First-principles data

magnesium thioindate [P4122, #91]
functional: r2SCAN meta-GGA
density: 4.08 g/cm³
energy above competing phases: -7 meV/atom
cohesive energy: 3.65 eV/atom
measured: MgIn2S4 (spinel, Fd-3m): density = 4.132 g/cm³ (X-ray density)